crystal, symmetry, method, remark, CBM effective mass [m₀]
ordered Sb₂Se₁.₅Te₁.₅, "C2/m, No. 12", PBE+D3(BJ), doubtful: the gap is so narrow that the bands may be inverted, 0.11